First-principles data

Q: What does DFT (PBEsol) give for the band of the rock of CH3 bonded to N (the 2nd highest in wavenumber of 3 such; 3 modes per cell) at the reacting site before the step O-H* + O-Hf(C5H5)(NMe2)2* → (O)2Hf(C5H5)(NMe2)* + HNMe2 (earlier: HfCp(NMe2)3 binds at O-H and loses NMe2 as HNMe2) on amorphous SiO2 surface with 4.1 OH groups per nm² (1.5 nm² supercell) (remark: not checked against measurements; one small patch, and a learned potential made the glass; rough, from few k-points)?
A: The IR intensity per cell summed over both in-plane directions is 130 km/mol.

Q: What does HSE06 ΔSCF on r2SCAN geometries give for a Ga atom (neighbours O at 1.90, 1.91, 1.94, 1.97 and 1.99 Å; nearest metal Ga at 2.81 Å) in a-InGaZnO4 (cooling rate 3 K/ps) (defect-free quenched configuration #8) (remark: not checked against measurements; a learned potential made the glass)?
A: The Ga 2p core-level shift (CLS) from the mean Ga binding energy in the pristine film is -0.13 eV.